Simulation summary

compound  system  functional  remark  result
dissociation of adsorbed NH3 into adsorbed NH2 and H on Cl-precovered Mo(110) (8.9 Cl atoms per nm²)  cell cross-section 1.12 nm^2  harmonic transition-state theory on r2SCAN+rVV10//rev-vdW-DF2  the same calculation in rev-vdW-DF2 missed its lab check on clean surfaces' barriers; the barrier may be too high, as the path starts above the reactants' lowest state  log10 of the reactive sticking coefficient at 300 °C, neglecting site blocking by the layer -10.0
reaction Rh(acac)(CO)2* → Rh(acac)(CO)* + CO* on Rh(111) precovered with 23.5 B per nm²  1.57 nm² cell, acac: acetylacetonate  harmonic transition-state theory on optB88-vdW//rev-vdW-DF2  the same calculation in rev-vdW-DF2 missed its lab check on clean surfaces' barriers; the layer has a lower arrangement that the search missed; the surface itself rearranges; the search may have missed a lower arrangement of the layer; only an estimate, as no saddle converged; may be too fast, as any rise to the separated fragments isn't counted  log10 of the reactive sticking probability at 300 °C 0.0
reaction Ti(C6H6)2* → Ti(cyclo[CCHCHCHCHCH])(C6H6)* + H* on Si-terminated C54-TiSi2(111) precovered with 15.4 Si per nm²  cell cross-section 1.82 nm^2  harmonic transition-state theory on optB88-vdW//rev-vdW-DF2  the same calculation in rev-vdW-DF2 missed its lab check on clean surfaces' barriers; the barrier may be too high, as the path starts above the reactants' lowest state; the layer is metastable; the barrier may be too low, as DFT didn't follow the whole path  log10 of the reactive sticking probability at 300 °C -0.1
reaction Ru(PhEt)(chd)* → Ru(cyclo[C(CHCH3)CHCHCHCHCH])(chd)* + H* on Ru(0001) precovered with 0.6 PhEt per nm²  1.59 nm² cell, PhEt: ethylbenzene, chd: 1,3-cyclohexadiene  harmonic transition-state theory on optB88-vdW//rev-vdW-DF2  the same calculation in rev-vdW-DF2 missed its lab check on clean surfaces' barriers; any barrier to entering the layer is left out; may be too fast, as any rise to the separated fragments isn't counted  log10 of the reactive sticking coefficient at 300 °C, neglecting site blocking by the layer 0.0
elementary step SiH3N(CH3)2* → SiH2N(CH3)2* + H* on NiSi(111) (Ni/Si termination, CH2CHCH2 precoverage 1.7 nm⁻²)  cell cross-section 1.16 nm^2  harmonic transition-state theory on RPBE//rev-vdW-DF2  may be too fast, as any rise to the separated fragments isn't counted  log10 of the reactive sticking coefficient at 300 °C, neglecting site blocking by the layer -9.4
reaction Cu(acac)2* → Cu(CH3C(O)CHC(CH2)O)(acac)* + H* on Al-terminated θ-CuAl2(001) precovered with 2.7 CH3CH(CH2)CH3 per nm²  1.83 nm² cell, acac: acetylacetonate  harmonic transition-state theory on rev-vdW-DF2  this method missed its lab check on clean surfaces' barriers; the surface itself rearranges; the search may have missed a lower arrangement of the layer; may be too fast, as any rise to the separated fragments isn't counted  log10 of the reactive sticking coefficient at 300 °C, neglecting site blocking by the layer 0.0
MoCl5(a) → MoCl4(a) + Cl(a) on Si-terminated t-MoSi2(112) predosed to a coverage of 7.3 H atoms/nm²  cell cross-section 1.24 nm^2  harmonic transition-state theory on RPBE//rev-vdW-DF2  the surface itself rearranges; the layer rearranges into a higher form than its reference, and a lower one may exist; may be too fast, as any rise to the separated fragments isn't counted  log10 of the reactive sticking coefficient at 300 °C, neglecting site blocking by the layer -5.2
dissociation of adsorbed C2H4 into adsorbed CH2CH and H on C-precovered Ir(111) (3.9 C atoms per nm²)  cell cross-section 1.03 nm^2  harmonic transition-state theory on r2SCAN+rVV10//rev-vdW-DF2  the same calculation in rev-vdW-DF2 missed its lab check on clean surfaces' barriers; the search may have missed a lower arrangement of the layer; any barrier to entering the layer is left out  log10 of the reactive sticking coefficient at 300 °C, neglecting site blocking by the layer 0.0